Simulation summary

formula; symmetry; functional; remark; result
ordered In1.5Ga0.5AsBi; P-4m2; PBE; doubtful; "polycrystalline shear modulus in the Voigt-Reuss-Hill approximation 14.41 GPa; Hill-averaged Young's modulus 38.54 GPa; single-crystal elastic constant C11 54.23 GPa; single-crystal elastic constant C12 34.36 GPa; single-crystal elastic constant C13 30.26 GPa; single-crystal elastic constant C33 57.34 GPa"
Ge3C; P-4m2; PBEsol; -; "polycrystalline shear modulus in the Voigt-Reuss-Hill approximation 62.92 GPa; Hill-averaged Young's modulus 157.6 GPa; single-crystal elastic constant C11 185.4 GPa; single-crystal elastic constant C12 66.23 GPa; single-crystal elastic constant C13 71.83 GPa; single-crystal elastic constant C33 165.5 GPa"
Ga2AlSb3; P3m1; PBEsol; -; "polycrystalline shear modulus in the Voigt-Reuss-Hill approximation 30.48 GPa; Hill-averaged Young's modulus 76.81 GPa; single-crystal elastic constant C11 99.25 GPa; single-crystal elastic constant C12 33.36 GPa; single-crystal elastic constant C13 27.48 GPa"
InGaO3; R3c; r2SCAN; -; "polycrystalline shear modulus in the Voigt-Reuss-Hill approximation 81.54 GPa; Hill-averaged Young's modulus 213.5 GPa; single-crystal elastic constant C11 347.2 GPa; single-crystal elastic constant C12 167.3 GPa; single-crystal elastic constant C13 108.0 GPa"